We ran HSE06 hybrid DFT on BaPbRhGe2 (space group I4mm) and found that its bulk modulus is 76 GPa.